First-principles data

crystal	space group	system	functional	computed height of the onset of absorption above the band gap with spin-orbit coupling [eV]	refractive index at 589 nm with spin-orbit coupling	birefringence at 589 nm with spin-orbit coupling
Li5Pb2Cl13	P-1	gap: HSE06, wavelength: 589, thickness: 500	an independent-particle absorption spectrum with spin-orbit coupling (r²SCAN, with HSE06's shift)	0.04	2.07	0.096